Simulation summary

At the Stillinger-Weber (force field) level, Cd6S2SeTe3 (P3m1) (+2% uniaxial strain along [0001], other dimensions held) shows an energy relative to the unstrained cell of 3.315 meV/atom and a uniaxial stress, positive in tension of 1.774 GPa. According to HSE06, CoAg₃Cu₄ (No. 10) has a net magnetic moment of 0.3 μB/atom.